Simulation summary

crystal, symmetry, case, theory, remark, work function [eV]
InTeS2 (11-20) surface, "R-3m, No. 166", 5.7 Å slab, DFT-PBEsol, -, 4.37
PdGeBi (100) surface, "C2/m, No. 12", 17.5 Å slab, DFT-HSE06, -, 4.21
Ba8Au2P (100) surface, "C2/m, No. 12", 13.2 Å slab, r2SCAN+D3(BJ)-ATM, -, 2.41
V3Se4, P63/m, "(0001) surface, 6.6 Å film", DFT-r2SCAN, -, 4.85
CoIn2 (101) surface, "I4/mcm, No. 140", 10.5 Å slab, TASK, -, 4.13
Sc5RuAl4 (110) surface, "P4/mmm, No. 123", 4.7 Å slab, DFT (LDA), -, 3.14
cerium(III) sulfide, -, "(001) thin film, around 8 angstroms thick, outermost sulfur swapped out for oxygen", DFT-PBEsol, -, 3.93
SrAl (11-20) surface, "R-3m, No. 166", 6.7 Å slab, DFT-r2SCAN, -, 3.11
Y4RuNi3 (110) surface, "P4/mmm, No. 123", 4.7 Å slab, DFT-r2SCAN, -, 3.03
AsP5, -, "point defect Te_{P} (site 2 of 5) in a sheet, 1/25 substitution", DFT-HSE06, doubtful, 4.26
BaPtGa3 (100) surface, "I4mm, No. 107", 11.2 Å slab, DFT-PBEsol, -, 3.61
CaCo2BP (100) surface, "I4mm, No. 107", 7.2 Å slab, DFT-PBEsol, -, 4.17
Ir5CoAl4 (110) surface, "P4/mmm, No. 123", 4.2 Å slab, DFT-PBEsol, -, 5.05
AuCu5 (100) surface, "Cmmm, No. 65", 7.3 Å slab, DFT-HSE06, "doubtful: the k-mesh, or the interpolation on it, may be too coarse", 4.44
CuSn2, Pnma, "(001) surface, 17.6 Å film", DFT-HSE06, -, 4.48
TiV6Mn2 (100) surface, "C2/m, No. 12", 17.6 Å slab, DFT (LDA), -, 4.23
HfPtPb, -, "(110) thin film, around 11 angstroms thick, outermost lead swapped out for germanium", DFT-HSE06, -, 4.03
ScTi4Ir5 (110) surface, "P4/mmm, No. 123", 4.2 Å slab, DFT-HSE06, -, 4.24
SrNiAgGe (100) surface, "P4/nmm, No. 129", 5.9 Å slab, vdW-DF3-opt2, -, 3.07
CaIrNiP2 (100) surface, "I-4m2, No. 119", 7.9 Å slab, TM, -, 3.93
Zr2PtGe, P21/m, "(010) surface, 7.8 Å film", r2SCAN+SOC, -, 3.83
Zr5TiZn4 (110) surface, "P4/mmm, No. 123", 4.6 Å slab, DFT-PBEsol, -, 3.95
FeIr5In4 (110) surface, "P4/mmm, No. 123", 8.5 Å slab, DFT-r2SCAN, -, 4.71
Ir3Ni (100) surface, "I4/mmm, No. 139", 3.7 Å slab, DFT-PBEsol, -, 5.60